| Compound | Case | Theory | Remark | Result |
|---|---|---|---|---|
| bare Al(111) | band of the scissor of CH2 bonded to C and Ru (mixed with the C-C stretch of CH2 bonded to C and Ru; 2 modes per cell) at the reacting site after the step Ru(dmbd)(CO)3 → Ru(dmbd)(CO)2* + CO* (dmbd = 2,3-dimethylbutadiene), 1.1 nm² cell | r2SCAN+rVV10 | such values missed their lab check in r2SCAN+rVV10; the product may have lower forms | harmonic vibrational frequency (intensity-weighted average) 1503 cm^-1 |
| α-Ga2O3 (R-3c) doped with Si on 6.25% of the Ga sites (2.6×10²¹ cm⁻³) | periodic array of neutral dopants, at the undoped r2SCAN lattice, no spin-orbit coupling | TASK on r2SCAN geometries | not checked against measurements | E_F − E_C 1.695 eV |
| the reaction Ni(C2H4)Cl* → NiCl* + C2H4* on Al-terminated Ni2Al3(10-11) | - | RPBE//rev-vdW-DF2 | a bond is so stretched that an adsorbate may be little more than its pieces; the barrier may be too low, as DFT didn't follow the whole path | forward activation barrier from the adsorbed reactant 0.72 eV |
| α-gallium nitride | Sc_Ga–V_N complex, charge +2, spin 1/2, about Cs symmetry, nucleus: Ga with 4 N at 1.92 to 2.00 Å, 6.04 Å from the atom with the most spin, mean of 2 alike | DD-PBE0 on HSE06 geometries | - | ⁶⁹Ga quadrupolar coupling constant C_Q 18.1 MHz; spin density integrated over the atom's Voronoi cell 0.003 electrons |